Calculated properties

[B3LYP-D4/C-PCM with no outer waters] [Cu(C2H3O2)(OH)(H2O)3] in water, square pyramidal, doublet, ligand bound by 1 carboxyl O; ligand, in any protonation state: acetate: bond length r(Cu–O) to the ligand's carboxyl group = 1.975 Å, Cu–O(hydroxide) bond distance = 1.891 Å, shortest Cu–OH2 bond length = 2.051 Å, maximum Cu–O distance to coordinated water = 2.364 Å
[B3LYP-D4/C-PCM] third transition structure along the Si–N scission pathway for the aqueous reaction of H2F3⁻ with silicon nitride modeled as a Si(OH)3-N(SiH3)2 cluster, 3 further explicit waters, etchant at 1 mol/L, associative path; at this point: Si-N breaks: Si-N bond distance (bond to the leaving group) = 2.341 Å, absolute value of the imaginary frequency = 185 cm^-1
[HSE06 on r2SCAN geometries] amorphous InGaZnO4 quenched at 270 K/ps, O atom (bonded to 1 In, 1 Ga and 2 Zn; 3.76 Å from the defect) at interstitial H (charge +1; as a hydroxyl; nearest metals Zn at 2.3 Å, In at 2.6 Å, Ga at 2.6 Å, Zn at 2.7 Å and In at 3.0 Å) (remark: such values missed their lab check; a learned potential made the glass): ¹⁷O NMR quadrupolar coupling parameter C_Q = 2.72 MHz
[r2SCAN+rVV10] Ir(111) + 7.9 Cl/nm² (adsorbed on the bare surface), 0.76 nm² cell (remark: from a provisional projection): initial-state average ICOHP of the back bonds to Ir left unbroken, for surface Ir that gains 1 added Cl neighbors = -1.53 eV, mean ICOHP of the intact Ir–Ir back bonds after modification, for surface Ir bonded to 1 added Cl = -1.46 eV
[CCSD(T)//ωB97X-D3(BJ)] the gas-phase dissociation MePO3H2 → CH3PO2OH + H, parent molecule: methylphosphonic acid (remark: not checked against measurements): dissociation energy at 0 K = 4.91 eV
[r2SCAN+rVV10] wurtzite GaN co-doped with Mg (12.5% of cation sites) and Hf (12.5% of cation sites), stress-free, one quasi-random Ga36Mg6Hf6N48 cell: mean Born effective charge of nitrogen at right angles to the c axis = -2.67 e, average Born effective charge of N along the c axis = -2.85 e
[r2SCAN ΔSCF on r2SCAN+rVV10 geometries] silanol-terminated α-quartz SiO2(0001) slab (geminal SiOH: 9.7 nm⁻²), N atom (in C12H33N4Zr; bonded to 2 C and Zr; one of 3 alike) of reacted Zr(NEtMe)4 (turned into C12H33N4Zr (with H from the slab, on O)), coverage 0.70 per nm² (remark: not checked against measurements; other products may be lower): N 1s binding energy shift relative to N bonded to 2 C and Zr in gas-phase TEMAZ = -0.03 eV, initial-state part of the N 1s shift (relative to N bonded to 2 C and Zr in gaseous Zr(NEtMe)4) = 0.63 eV, final-state (screening) part of the N 1s shift (relative to N bonded to 2 C and Zr in gaseous Zr(NEtMe)4) = -0.66 eV
[rev-vdW-DF2//r2SCAN+rVV10] initially bare Si(111), with adatoms and rest atoms (2×2), after adsorbing 7.8 H per nm², 1.53 nm² cell (remark: a rebuilt layer, which a real surface needn't reach; r2SCAN+rVV10 missed its lab check on level shifts): E_vac(modified) − E_vac(unmodified), each relative to the potential deep in the slab = -0.22 eV
[r2SCAN+rVV10] isolated Co atom on a suspended pristine GaS monolayer, where it lands: q_Bader(Co) = 0.41 e, atomic moment of cobalt by Hirshfeld analysis = 1.22 Bohr magnetons, M_tot = 1 Bohr magnetons, distance of closest approach between Co and Ga atoms = 2.14 Å, distance of closest approach between Co and S atoms = 2.16 Å
[r2SCAN meta-GGA] fcc Cu symmetric tilt Σ5 (310)/[001] GB with W solute, substituting for Cu 2.7 Å from the boundary plane, one solute atom per 0.81 nm² (remark: this method missed its lab check): energy change on moving the solute from a substitutional site in bulk Cu to the segregation site = -0.24 eV
[PBEsol on HSE06 geometries] wurtzite aluminum nitride, Cl incorporated on the N sublattice, charge -1, spin 1/2, about Cs symmetry, nucleus: Al with 4 N at 1.87 to 1.90 Å, 5.22 Å from the atom with the most spin, mean of 2 alike (remark: the isotropic part lacks core polarization): isotropic component of the aluminum-27 hyperfine interaction = 13.2 MHz, ²⁷Al anisotropic hyperfine constant b (A∥ = a + 2b) = 0.44 MHz
[r2SCAN on r2SCAN+rVV10 geometries] silicon-rich amorphous SiN:H containing 13 at.% hydrogen (modeled as Si52N56H16), reaction Si-Si + HF → Si-F + H-Si of one molecule with one Si-Si bond, at one 2.6 Å bond picked for a low transition state, with the attacked Si bonded to 2 N and 2 Si, and the leaving Si to 1 N and 3 Si at angles of 109°, 112° and 126° to the bond (remark: barely checked against measurements; the glass is a bond-switching model; probably about 0.2 eV too low, to judge by coupled cluster on molecules): saddle-point energy (isolated molecule + pristine glass taken as zero) = 0.36 eV, activation energy E_a from the lowest-energy pre-reaction state at the bond = 0.94 eV
[r2SCAN+rVV10] vacuum-separated Hf0.5Zr0.5O2 (001) slab containing 6 cation planes and constructed from the tetragonal structure (space group P42/nmc), indexed on a 3.6 × 3.6 × 5.2 Å cell, Hf and Zr in alternate planes, with 2 HF taken up on each face per 26 Å² cell (remark: not checked against measurements; it may have no barrier to the lower form; only metastable): mean QTAIM charge of the cations in cation plane 1 from the surface (top and bottom averaged) = 2.68 e, mean QTAIM charge of the cations in cation plane 2 from the surface (top and bottom averaged) = 2.69 e, mean QTAIM charge of the cations in cation plane 3 from the surface (top and bottom averaged) = 2.68 e
[r2SCAN meta-GGA] tungstenite (tungsten disulfide) (space group #194), C incorporated on the S sublattice, 2H polytype, at the measured lattice, charge 0, C3v symmetry, local vibrational mode: the 2nd highest of 2: harmonic wavenumber ν̃ = 646 cm^-1, harmonic frequency with ¹³C substituted for ¹²C at the defect C atom = 622 cm^-1
[ωB97M-V//PBE0-D3(BJ) in PySCF] gas-phase reaction Al(C2H5)2(CH3) → AlH(C2H5)(CH3) + C2H4 (remark: this method missed its lab check on main-group barriers): Eyring activation enthalpy at 298 K (single step) = 126.7 kJ/mol
[RPBE//rev-vdW-DF2] the reaction ScCp2Cl* + Al(CH3)3* → ScCp2* + Al(CH3)3Cl* on Al/Sc-terminated Al3Sc(111) (remark: a lower path, on which other bonds change too, may exist; only an estimate, as no saddle converged; the top lies below the separated reactants or products): activation energy E_a (reference: reactants adsorbed separately) = 0.71 eV
[DFT-LDA] wurtzite-phase AlN in which 12.5% of the cations are replaced by magnesium and 12.5% by hafnium, with the substituents filling neighboring basal cation layers one by one, stress-free, Al36Mg6Hf6N48 cell: static relative permittivity ε_r normal to c at constant strain = 9.09, ε_∥(0) for E ∥ c at fixed strain = 10.18
[scalar-relativistic ωB97M-V] single gas-phase pair of neutral K and Br atoms, lowest electronic state found, relative to the separate atoms (remark: not checked against measurements): interaction energy at a separation of 1.1 Å = 86.73 eV, interaction energy at a separation of 1.2 Å = 58.59 eV, interaction energy at a separation of 1.3 Å = 40.75 eV, interaction energy at a separation of 1.4 Å = 29.42 eV, interaction energy at a separation of 1.5 Å = 20.80 eV, interaction energy at a separation of 1.6 Å = 14.21 eV
[LAK on r2SCAN geometries] amorphous mixed oxide of indium, gallium and zinc in the atomic proportions 1:1:2, In atom (neighbours O at 2.10, 2.14, 2.20, 2.26, 2.27 and 2.31 Å; nearest metal Zn at 3.28 Å; 4.74 Å from the defect) at an O vacancy (charge +1; the missing O was bonded to 1 In, 1 Ga and 2 Zn; nearest metals Ga at 1.7 Å, Zn at 2.2 Å, In at 2.4 Å, Zn at 2.9 Å and Ga at 3.2 Å) (remark: not checked against measurements; a learned potential made the glass; the isotropic part lacks core polarization; this form is never the stable one in HSE06): ¹¹⁵In hyperfine tensor average (A_xx + A_yy + A_zz)/3 = 58.7 MHz, ¹¹⁵In hyperfine coupling tensor principal component (smallest in magnitude) = 55.4 MHz, ¹¹⁵In hyperfine coupling tensor principal component (intermediate in magnitude) = 56.0 MHz, largest-magnitude eigenvalue of the In-115 hyperfine matrix = 64.8 MHz
[r2SCAN+rVV10] pristine TiN(100), reaction Mo(cht)(CO)3 → C10H7MoO3* + H* (by C-H scission, on the surface's metal atoms; Mo(cht)(CO)3 = tricarbonyl(cycloheptatriene)molybdenum) at a full inhibitor layer of butylphosphonic acid (bound by BuPO3H2 → PC4H10O3* + ½ H2; 5.6 per nm²), less one molecule per cell,, 1.78 nm² cell (remark: not checked against measurements; from a constrained structure, not a true saddle): saddle-point energy relative to the isolated reactants = 3.74 eV, shift of the transition-state energy by the inhibitor, inhibited less uninhibited surface, each at its best site = 4.46 eV
[r2SCAN+rVV10] indium-doped HfO2 in the polar Pca2_1 phase, In on 12.5% of cation sites with compensating V_O on 3.12% of O sites, stress-free, one quasi-random Hf28In4O62 cell, uniform polarization reversal with the polar and spacer layers swapping roles (remark: this method missed its lab check; real films switch at far lower fields): ideal coercive field from the steepest point of the switching energy profile, forward = 12.1 MV/cm, intrinsic E_c from the steepest slope of the path (backward) = 15.3 MV/cm
[r2SCAN+rVV10] bare Mo(110), diethylzinc adsorbed on a full inhibitor layer of (dimethylamino)trimethylsilane (bound by SiMe3(NMe2) → SiC5H14N* + ½ H2; 2.0 per nm²), 1.54 nm² cell (remark: the adsorbed precursor has a lower state, perhaps behind a barrier; the inhibitors move aside, over an unknown barrier): d_min(Zn_molecule–Mo_surface) = 2.61 Å, Δz of the precursor's Zn from the undisturbed layer's top heavy atom, positive above it = -2.7 Å, net Bader charge of the adsorbed molecule = -0.53 e
[r2SCAN+rVV10] OSG network (SiCOH) of composition Si22C22O33H66 with as many CH3 groups as silicon atoms, reaction Si-CH3 + H2O → Si-OH + CH4 of one molecule with one Si-CH3 bond, at one 1.84 Å bond picked as typical, with the attacked Si bonded to 3 O and 1 C, and the leaving C to 3 H and 1 Si at angles of 109°, 111° and 113° to the bond, with the molecule beside it, before it reacts (remark: the glass is a bond-switching model): Si···C separation of the attacked centre and the leaving atom = 1.84 Å, Si(attacked)–O(molecule) distance = 3.59 Å, separation between the incoming molecule's O and the transferred H = 0.97 Å, leaving C–transferred H separation = 3.47 Å
[r2SCAN+rVV10] free-standing (101)-cut membrane of rutile-structured TiO2 (P42/mnm) comprising 3 cationic layers, bare (remark: not checked against measurements): distance between cation planes 1 and 2, counting inward from the surface (average of top and bottom faces) = 2.403 Å